{"formula": "S3SbY", "sg": "P21/m, No. 11", "case": "(010) slab, 12.2 Å film", "xc": "DFT (LDA)", "IP [eV]": 5.21}
{"formula": "Hg2ORb4", "sg": "C2/m, No. 12", "case": "(010) slab, 6.3 Å film", "xc": "hybrid DFT (HSE06)", "electronic DOS in a window of about ±0.2 eV centered on the Fermi energy [states/eV per atom]": 0.519}